First-principles data

At the DFT-PBEsol level, the (100) surface of VY2AsO8 (I-4m2) (10.6 Å thin film) shows a surface energy of 0.6 J/m2.
According to PET-OMat-S (machine-learned potential), the (010) surface of CrNbTe5 (P21/m) (9.6 Å thin film) has a surface energy of 0.6 J/m2.
At the DFT-HSE06 level, the (110) surface of Sn2Pb3S4Se (I4mm) (11.7 Å thin film) (remark: doubtful: it includes the strain energy of another functional's geometry) shows a surface energy of 0.0 J/m2.
According to PET-MAD-S 1.6 (machine-learned potential), the (110) surface of Zn4AgAu5 (P4/mmm) (6.4 Å thin film) has a surface energy of 0.9 J/m2.
According to DFT-HSE06, the (010) surface of NbGaO4 (Pnc2) (7.0 Å thin film) has a surface energy of 1.6 J/m2.
At the DFT-r2SCAN level, the (110) surface of Ni2MoTi3 (P4/mmm) (8.7 Å thin film) shows a surface energy of 2.1 J/m2.
According to LDA (VWN), the (110) surface of PtV (P4/mmm) (17.0 Å thin film) (remark: doubtful: it includes the strain energy of another functional's geometry) has a surface energy of 3.2 J/m2.
According to PET-OMat-S (machine-learned potential), the (010) surface of HfIn2 (Cmmm) (6.7 Å film) has a surface energy of 1.1 J/m2.
At the DFT-HSE06 level, the (010) surface of Tl4InI5 (Immm) (13.7 Å film) shows a surface energy of 0.1 J/m2.
According to DFT-r2SCAN, the (100) surface of Mn2CoNi (I-4m2) (7.0 Å film) (remark: doubtful) has a surface energy of 1.8 J/m2.
According to DFT-PBEsol, the (110) surface of Pd4Fe (I4/m) (8.6 Å thin film) has a surface energy of 2.1 J/m2.
According to HSE12s, the (100) surface of Sc5AsSe5 (C2/m) (17.1 Å thin film) (remark: doubtful: it includes the strain energy of another functional's geometry) has a surface energy of 1.3 J/m2.